Simulation summary

We ran DFT (LDA) on P(O) in t-ZrO₂ (1 out of 16) and found that its net spin moment of the cell is 0.999 μB and its largest spin moment on one atom is 0.218 μB.

We ran DFT-r2SCAN on a (100) slab of CuYAs₂ (P4/nmm) (film 5.8 angstroms in thickness) (remark: doubtful: it includes the strain energy of another functional's geometry) and found that its surface energy is 1.29 J/m².

When Si3GeC4 (P-43m) is calculated with r²SCAN+D3(BJ), the energy of mixing from SiC and GeC in the F-43m structure is 5.185 meV/atom.

We ran DFT-PBE on TiVP4O14 (P1) and found that its volume is 13.4 Å³ per atom.

We ran DFT (LDA) on N substituting for S in 2H-SnS2 (P-3m1) (under +1.6% of biaxial strain in the (0001) plane, 1 in 18) (remark: doubtful: it includes the strain energy of another functional's geometry) and found that its substitution energy is 2.84 eV.

We ran PET-MAD-S 1.6+D3(BJ) (machine-learned potential) on Ti3SnSi4S16 (I-4m2) and found that its formation energy is -0.92 eV per atom.

When Au(Zn) in ZnMg₃O₄ (C2/m) (1 out of 4) is calculated with MACE-MPA-0 (machine-learned potential), the substitution energy is 4.56 eV.

When YLuO3 (P3m1) is calculated with PBE0, the calculated widest gap near the Fermi level is 6.534 eV and the calculated gap between filled and empty levels is 6.534 eV.

We ran DFT-PBE on TiZrHf₂O₈ (I4̄2m) and found that its density is 7.745 g/cm³, its mean distance to the nearest neighbour is 1.983 Å, its lattice constant a is 5.045 Å, its lattice constant c is 10.51 Å, its mean distance from Hf to its 4 nearest neighbours is 2.047 Å and its mean distance from Ti to its 4 nearest neighbours is 1.863 Å.

We ran DFT-r2SCAN on a (112̄0) slab of VNbCO (R3m) (film 9.1 angstroms in thickness) and found that its mean distance to the nearest neighbour is 2.010 Å, its distance between the film's outermost nuclei is 7.987 Å and its shortest distance between two atoms is 1.920 Å.

When a (001) slab of η-Sn₄Au (Ccce) (film 13.0 angstroms in thickness) is calculated with DFT-PBEsol, the surface energy is 0.61 J/m².

When an isolated sheet of WSSe (Cm) (2-layer-thick film) is calculated with r²SCAN+D3(BJ), the mean distance to the nearest neighbour is 2.444 Å, the height between the outermost atoms is 9.865 Å and the mean spacing of the layers is 6.432 Å.

When a (100) slab of PdFeSrGe₂ (I4̄m2) (film 6.4 angstroms in thickness) is calculated with DFT-PBEsol, the work function is 3.78 eV.

When Bi(Si) in Ge₃Si₃N₈ (R3) (1 out of 6) is calculated with PET-OMat-S (machine-learned potential), the substitution energy is 5.81 eV.

We ran MACE-MPA-0 (machine-learned potential) on Zn₂CaBa₃N₄ (Amm2) (remark: doubtful: the cell and its end members may not have kept one structure) and found that its energy of mixing from Ca2ZnN2 and Ba2ZnN2 in the I4/mmm structure is 65.66 meV/atom.

When an isolated sheet of Pb₄TeSe₃ is calculated with revPBE (remark: doubtful: it includes the strain energy of another functional's geometry), the energy of mixing from PbSe and PbTe as such sheets is 15.77 meV/atom.